r2SCAN molecular dynamics gives one impact of a neutral 4 eV Xe atom on bare Pt(111) (incident at 45° from the normal, on a line that passes 0.70 Å from Pt at the top and 1.57 Å from Pt at the top, slab at 0 K) (remark: not checked against measurements; one trajectory, not a mean) a number of substrate bonds left broken of 0.00.
r2SCAN molecular dynamics predicts that one impact of a neutral 25 eV Ar atom on surface obtained by adding 13.5 F atoms per nm² to pristine Si(100) with tilted dimers in p(2×2) order (incident along the normal, aimed at a point 0.1 Å from the highest Si atom, on a line that passes 1.30 Å from F 0.8 Å above the top and 1.50 Å from F 0.6 Å above the top, slab at 0 K) (remark: not checked against measurements; one trajectory, not a mean) has a number of the slab's bonds left broken (between the atoms that remain, after relaxing) of 0.00 and a number of new bonds in the slab (between the atoms that remain, after relaxing) of 1.
r2SCAN molecular dynamics gives one impact of a neutral 8 eV He atom on clean W(100) (incident along the normal, on a line that passes 1.65 Å from W at the top and 1.80 Å from W at the top, slab at 0 K) (remark: not checked against measurements; one trajectory, not a mean) a number of substrate bonds left broken of 0.00.
RPBE molecular dynamics gives one impact of a neutral 25 eV H atom on MoS₂ (monolayer) (incident along the normal, on a line that passes 1.44 Å from S at the top and 1.89 Å from S at the top, slab at 0 K) (remark: not checked against measurements; one trajectory, not a mean) a number of substrate bonds left broken of 0.00.